Calculated properties

Crystal & Symmetry & Theory & Result \\
\hline
CaScAu$_2$Ge$_2$ & #164 & r2SCAN & density of states within about 0.2 eV of the Fermi energy 0.437 states/eV per atom \\
HfTiMo$_2$O$_{10}$ & #2 & PBEsol & electron effective mass m* 1.03 m_0 \\